{"compound": "cubic IrSbTe", "space_group": "P2₁3", "method": "HSE06", "theoretical band gap [eV]": 1.25}